* O at the grain boundary of a Σ7 (321)[-111] symmetric tilt bicrystal of fcc Rh, interstitial dopant, areal concentration 1.23×10¹⁸ m⁻²: DFT (r2SCAN) minimum O-Rh internuclear distance 2.03 Å, QTAIM (Bader) atomic charge of the O solute -0.90 e, extra boundary-normal displacement of the grains compared with the clean boundary (positive = expansion) 0.06 Å